First-principles data

1. Nb4TaTi3Si4 (C2/m): PET-OMat-S (machine-learned potential) (remark: doubtful: the cell and its end members may not have kept one structure) enthalpy of mixing ΔH_mix from the I4/mmm end members NbTiSi and NbTaSi -9.575 meV/atom